1. HfSeTe in Cm, two-dimensional (2D) nanosheet, 2-layer slab: r2SCAN+rVV10 mean density of states in a window of roughly ±0.2 eV centred on EF 0.118 states/eV per atom
2. L10 PdNi in P4/mmm: r²SCAN net spin moment 0.60 μB per atom
3. In2GaAs2Sb in Imm2, (010) face, film thickness 13.1 Å: PBE mean nearest-neighbour distance 2.593 Å, separation of the film's two opposite outermost atomic planes 11.25 Å, closest atom–atom distance 2.507 Å
4. ordered NiGe0.5Si0.5 in P21/m: optB86b-vdW calculated energy band gap 0.00 eV
5. CdZnSe2 in P-4m2: PBE unit-cell edge length a 4.200 Å, c lattice constant 6.024 Å, density 5.247 g/cc, mean nearest-neighbour distance 2.546 Å, avg. distance from Se to its 4 NNs 2.587 Å
6. D019 Zr3Al: AM05 mean density of states in a window of roughly ±0.2 eV centred on EF 0.806 states/eV per atom
7. GeC3Si6 in Cm, V_Si⁰ (site 5 of 6), 30 atoms/cell: PBEsol largest displacement of a host atom 0.557 Å
8. ZnGaAlO4 in Imma, In_Zn, 1 of 4 replaced: LDA (remark: doubtful: it includes the strain energy of another functional's geometry) substitutional energy 2.19 eV